First-principles data

Tetrakis(dimethylamido)hafnium adsorbed on a full inhibitor layer of butylphosphonic acid (bound by BuPO3H2 → PC4H10O3* + ½ H2; 5.9 per nm²), less one molecule per cell, on clean molybdenum (110) surface (1.54 nm² cell) was studied in r2SCAN+rVV10 (remark: not checked against measurements; the reference layer relaxed to a lower form), where its adsorption energy for molecular (undissociated) adsorption, negative if favourable equals -0.63 eV.
Within rev-vdW-DF2//r2SCAN+rVV10, tetrakis(dimethylamido)hafnium adsorbed on a full inhibitor layer of ethanethiol (bound by EtSH → C2H5S* + ½ H2; 6.3 per nm²), less one molecule per cell, on clean ruthenium (0001) surface (1.57 nm² cell) (remark: not checked against measurements) is found to have an adsorption energy for molecular (undissociated) adsorption, negative if favourable of -0.55 eV.
Bis(ethylbenzene)molybdenum adsorbed on a full inhibitor layer of pyridine (bound by pyridine → C5H4N* + ½ H2; 4.7 per nm²), less one molecule per cell, on bare W(110) (1.48 nm² cell) was studied in rev-vdW-DF2//r2SCAN+rVV10 (remark: not checked against measurements; a structure isn't fully relaxed), where its adsorption energy for molecular (undissociated) adsorption, negative if favourable equals -1.15 eV.
Within r2SCAN+rVV10, RuO4 adsorbed on amorphous SiO2 with 4.1×10¹⁴ OH/cm² (1.45 nm² cell) (remark: not checked against measurements; one patch of a glass that a learned potential made; the slab has a lower form) is found to have an adsorption energy for molecular (undissociated) adsorption, negative if favourable of -0.64 eV.
AsH3 adsorbed on amorphous HfO2 with 6.7×10¹⁴ OH/cm² (1.19 nm² cell) was studied in rev-vdW-DF2//r2SCAN+rVV10 (remark: not checked against measurements; one patch of a glass that a learned potential made), where its adsorption energy for molecular (undissociated) adsorption, negative if favourable equals -0.43 eV.
Within ωB97M-V//r2SCAN+rVV10, Mo(CO)6 adsorbed on a full inhibitor layer of butyltrihydroxysilane (bound by Si(nBu)(OH)3 + OH* → SiC4H11O3* + H2O; 3.6 per nm²), less one molecule per cell, on amorphous Al2O3 with 7.2×10¹⁴ OH/cm² (1.11 nm² cell) (remark: not checked against measurements; one patch of a glass that a learned potential made; the reference layer relaxed to a lower form; the slab has a lower form) is found to have an adsorption energy for molecular (undissociated) adsorption, negative if favourable of -0.81 eV.
C6H6 adsorbed on amorphous Si3N4 with 4.3 NH2 and 4.3 NH per nm² (1.16 nm² cell) was studied in rev-vdW-DF2//r2SCAN+rVV10 (remark: not checked against measurements; one patch of a glass that a learned potential made; the slab has a lower form), where its adsorption energy for molecular (undissociated) adsorption, negative if favourable equals -0.46 eV.
Within rev-vdW-DF2//r2SCAN+rVV10, MoO2Cl2 adsorbed on a full inhibitor layer of acetylacetone (enol) (bound by Hacac → C5H7O2* + ½ H2; 2.7 per nm²) on clean copper (111) surface (1.48 nm² cell) (remark: not checked against measurements; the adsorbed precursor is ionized, so this holds only at about one per cell) is found to have an adsorption energy for molecular (undissociated) adsorption, negative if favourable of -0.56 eV.
Within rev-vdW-DF2//r2SCAN+rVV10, tricarbonyl(trimethylenemethane)ruthenium adsorbed on a full inhibitor layer of acetic acid (bound by AcOH + OH* → C2H3O2* + H2O; 4.1 per nm²) on amorphous TiO2 with 4.1×10¹⁴ OH/cm² (1.46 nm² cell) (remark: not checked against measurements; one patch of a glass that a learned potential made) is found to have an adsorption energy for molecular (undissociated) adsorption, negative if favourable of -0.68 eV.
Within r2SCAN+rVV10, TiCl4 adsorbed on a full inhibitor layer of aniline (bound by aniline → C6H6N* + ½ H2; 4.5 per nm²), less one molecule per cell, on pristine TiN(100) (1.78 nm² cell) (remark: not checked against measurements) is found to have an adsorption energy for molecular (undissociated) adsorption, negative if favourable of -2.74 eV.